Calculated properties

TaNbC2 in R-3m, no. 166, uniaxially strained by +1.5% along [0001]
functional: MACE-MPA-0 (machine-learned potential)
lowest optical-branch frequency at the BZ center (negative for an imaginary mode): 93.39 1/cm

CdHgTe2 in P-4m2, no. 115, +1% biaxial strain parallel to (100)
functional: GGA-PBEsol
lowest optical-branch frequency at the BZ center (negative for an imaginary mode): 25.11 1/cm

B1 aluminum nitride, -1.6% biaxial strain parallel to (111)
functional: PBE+D4
lowest optical-branch frequency at the BZ center (negative for an imaginary mode): 511.7 1/cm

bismuth telluride chloride in P63mc, no. 186, +1.6% biaxial (0001) strain at constant perpendicular cell length
functional: PBE+D3(BJ)
lowest optical-branch frequency at the BZ center (negative for an imaginary mode): 16.99 1/cm

ZrTi3O8 in P2/m, no. 10, -3% biaxial strain parallel to (010)
functional: GGA-PBEsol
lowest optical-branch frequency at the BZ center (negative for an imaginary mode): -112.0 1/cm
one-third of the trace of the high-frequency dielectric tensor: 7.239
mean long-wavelength refractive index: 2.690

Al5P3As2 in R3m, no. 160
functional: GGA-PBE
lowest optical-branch frequency at the BZ center (negative for an imaginary mode): 60.34 1/cm

In2S2Se in Cc, no. 9
functional: PET-MAD-S 1.6 (machine-learned potential)
lowest optical-branch frequency at the BZ center (negative for an imaginary mode): 55.70 1/cm

TiHfCN in P4/mmm, no. 123, uniaxially strained by -1.6% along [001]
functional: r²SCAN
lowest optical-branch frequency at the BZ center (negative for an imaginary mode): 221.6 1/cm

Ga2PAs in Pmn21, no. 31, -1% biaxial strain parallel to (001)
functional: MACE-MPA-0 (machine-learned potential)
lowest optical-branch frequency at the BZ center (negative for an imaginary mode): 74.64 1/cm

fluorite cadmium(II) fluoride in Fm-3m, no. 225, in the CaF2 lattice
functional: SevenNet-0 (machine-learned potential)
lowest optical-branch frequency at the BZ center (negative for an imaginary mode): 173.1 1/cm

aluminum arsenide, +4.5% [001] uniaxial strain, lateral dimensions fixed
functional: PBE+D3(BJ)
lowest optical-branch frequency at the BZ center (negative for an imaginary mode): 339.5 1/cm
one-third of the trace of the high-frequency dielectric tensor: 9.671
expt.: unstrained AlAs (zinc-blende, F-43m): electronic permittivity = 8.2

cubic perovskite cesium magnesium fluoride, +2.4% biaxial (001) strain at constant perpendicular cell length
functional: GGA-PBEsol
lowest optical-branch frequency at the BZ center (negative for an imaginary mode): 136.7 1/cm
one-third of the trace of the high-frequency dielectric tensor: 2.449
mean long-wavelength refractive index: 1.565
Δn (ne − no): 0.000

tungstenite (tungsten disulphide) in P63/mmc, no. 194
functional: GFN1-xTB (tight binding)
remark: doubtful: it relaxed to a cell whose proportions differ from the given one's by over 8%
lowest optical-branch frequency at the BZ center (negative for an imaginary mode): 23.57 1/cm

La2YAlO6 in P4/mmm, no. 123
functional: PET-OMat-S (machine-learned potential)
lowest optical-branch frequency at the BZ center (negative for an imaginary mode): -264.8 1/cm

RuCuAl2 in P4/mmm, no. 123
functional: GGA-PBEsol
lowest optical-branch frequency at the BZ center (negative for an imaginary mode): 145.2 1/cm

aluminum orthovanadate in I41/a, no. 88
functional: GGA-PBEsol
lowest optical-branch frequency at the BZ center (negative for an imaginary mode): -118.8 1/cm

titanium orthosilicate in I-4, no. 82
functional: MACE-MPA-0+D3(BJ) (machine-learned potential)
lowest optical-branch frequency at the BZ center (negative for an imaginary mode): 105.0 1/cm

PbCo2TiO6 in R3
functional: CHGNet 0.3.0 (machine-learned potential)
lowest optical-branch frequency at the BZ center (negative for an imaginary mode): 57.38 1/cm

Cd2HgSTe2 in P3m1
functional: Stillinger-Weber (force field)
lowest optical-branch frequency at the BZ center (negative for an imaginary mode): 41.49 1/cm

SrLa in R-3m
functional: PET-MAD-S 1.6 (machine-learned potential)
lowest optical-branch frequency at the BZ center (negative for an imaginary mode): 50.74 1/cm

NbFe3 in Fm-3m, no. 225, in the NbW3 lattice
functional: GGA-PBEsol
lowest optical-branch frequency at the BZ center (negative for an imaginary mode): 119.6 1/cm

TiSnS4 in I-4m2, no. 119
functional: GGA-PBE
lowest optical-branch frequency at the BZ center (negative for an imaginary mode): -55.85 1/cm

1T-titanium ditelluride in P-3m1, no. 164, -2.4% biaxial (0001) strain at constant perpendicular cell length
functional: r2SCAN+D3(BJ)
lowest optical-branch frequency at the BZ center (negative for an imaginary mode): 105.3 1/cm

SnSiO4 in F-43m, no. 216
functional: GGA-PBEsol
lowest optical-branch frequency at the BZ center (negative for an imaginary mode): -117.5 1/cm
one-third of the trace of the high-frequency dielectric tensor: 2.234